First-principles data

La2Zn6Ge3 (10-10) [P-62m], 6.6 Å thick film by DFT (PBEsol) => surface energy 1.09 J/m^2
PtNi4Cu4 (100) [I4/mmm], 15.2 Å thick film by DFT (r2SCAN) (remark: doubtful: the reference from which the result counts may be unsound) => surface energy 2.08 J/m^2